At the TASK on r²SCAN+rVV10 geometries level, 2H-WSe2 (P63/mmc) with As on 2.08% of the Se sites (6.7×10²⁰ cm⁻³) (bulk layered crystal, periodic array of neutral dopants, at the undoped r2SCAN+rVV10 lattice, no spin-orbit coupling) (remark: not checked against measurements) shows a shift of the valence band edge on doping (aligned at the host's cores) of 0.089 eV, a spectral weight kept by the valence band edge of 95 %, a share of the valence band edge on As of 2.8 %, a shift of the conduction band edge on doping (aligned at the host's cores) of 0.027 eV, a spectral weight kept by the conduction band edge of 98 % and a share of the conduction band edge on As of 0.1 %. According to transition-state theory on r²SCAN+rVV10, the etch step (*N)2SiF2 + FNO(g) → (*N)SiF3 + *N(NO) (FNO breaking the Si-N back bond; once the site has reacted with 1 HF; the site also has a dative bond to *NH2) on β-Si3N4(0001) with surface densities of 6.0 NH2/nm² and 6.0 NH/nm² (1.50 nm² supercell) (remark: this method missed its lab check on barriers; a lower path may exist) has a log10 of the rate of crossing the barrier in s⁻¹ (from the gas at 1 Torr, per free site, 25 °C) of -0.8, a log10 of the rate of crossing the barrier in s⁻¹ (from the gas at 1 Torr, per free site, 250 °C) of -0.5, a log10 of the rate of crossing the barrier in s⁻¹ (from the gas at 1 Torr, per free site, 600 °C) of -0.2, a log10 of the rate constant of crossing the barrier in s⁻¹ (from the adsorbed state, 25 °C) of 2.7, a log10 of the rate constant of crossing the barrier in s⁻¹ (from the adsorbed state, 250 °C) of 6.0 and a log10 of the rate constant of crossing the barrier in s⁻¹ (from the adsorbed state, 600 °C) of 7.7. According to optB88-vdW//rev-vdW-DF2, Al(CH3)3/Rh(211) (remark: the same calculation in rev-vdW-DF2 missed its lab check; some starts fell apart, so it may be short-lived) has an adsorption energy (negative if bound) of -2.24 eV and a formation energy (against Al(s), CH4(g) and H2(g)) of -0.42 eV. At the HSE06 hybrid DFT level, substitutional Si on the Ca site in α-CaF2 (atoms exchanged with reservoirs of the pure elements) (remark: not checked against measurements) shows a formation energy with Fermi level in mid gap of 4.09 eV, a most stable charge with Fermi level in mid gap of 2 e, a formation energy with Fermi level at valence band top (charge +2) of -5.35 eV, a formation energy with Fermi level at valence band top (charge 0) of 7.30 eV and a formation energy with Fermi level at valence band top (charge -1) of 15.19 eV. At the r²SCAN+rVV10 level, the reaction C=C + HF → C(F)-CH of one molecule with one C=C bond in a-C:H with 36 at.% H (modeled as C96H54) (at one 1.34 Å bond picked for a low transition state, with the attacked C bonded to 3 C, and the double bond's other C to 1 H and 2 C at angles of 116° and 128° to the bond, in the product) (remark: the glass is a bond-switching model) shows a distance from the attacked C to the double bond's other C of 1.54 Å, a distance from the attacked C to the molecule's F of 1.47 Å, a distance from the molecule's F to the transferred H of 2.11 Å and a distance from the double bond's other C to the transferred H of 1.09 Å. According to r²SCAN+rVV10, SiH2(NEt2)2 adsorbed on bare Ir(111) (molecular adsorption, coverage 0.63 nm⁻²) (remark: this method missed its lab check; at best metastable, as a reacted form is lower in r2SCAN+rVV10) has an adsorption energy (negative if bound) of -1.68 eV. According to B2GP-PLYP-D3(BJ)//ωB97X-D3(BJ), the electron-impact fragmentation of ClOF gas into the cation ClF⁺ and the atomic anion O⁻ (remark: not checked against measurements) has a thermochemical threshold energy at 0 K of 12.75 eV. According to r²SCAN+rVV10, atomic O adsorbed on α-cristobalite SiO2(101) with 4.9 Si-CH3 per nm² (coverage 0.61 per nm², reacted: CH3O (with CH3 from the surface, on Si)) (remark: not checked against measurements; other products may be lower) has a reactive adsorption energy from the gas (negative if exothermic) of -5.37 eV. According to PBE0-D3(BJ)//ωB97X-D3(BJ), the electron-impact fragmentation of GaO(OH) gas into the cation Ga(OH)⁺ and the atomic anion O⁻ (remark: not checked against measurements) has a thermochemical threshold energy at 0 K of 11.22 eV. At the ωB97X-D3(BJ) level, the gas-phase ligand exchange WH2Cp2 + Al(CH3)3 → WH2(CH3)Cp + Al(CH3)2Cp shows a W-C distance (new bond in the first product) of 2.10 Å, a W-C Mayer bond order (new bond in the first product) of 1.01, a Hirshfeld charge on the W in the first product of 0.34 e, a Al-C distance (new bond in the second product) of 2.26 Å, a Al-C Mayer bond order (new bond in the second product) of 1.88 and a Hirshfeld charge on the Al in the second product of 0.50 e. According to r²SCAN (VASP), Te_Si at the (111) CTB in cubic Si (Fd-3m, no. 227) (in the q = 0 charge state) (remark: not checked against measurements) has a segregation energy (on the site nearest the fault plane, negative if bound) of 0.008 eV and a segregation energy (on the lowest site near the fault, negative if bound) of -0.130 eV. At the ωB97M-V//ωB97X-D3(BJ) level, gaseous AuMe3(PMe3) (name: trimethyl(trimethylphosphine)gold) (remark: not checked against measurements; the ion is at best metastable) shows an anion vertical detachment energy (the anion is in loosely held pieces) of 1.86 eV.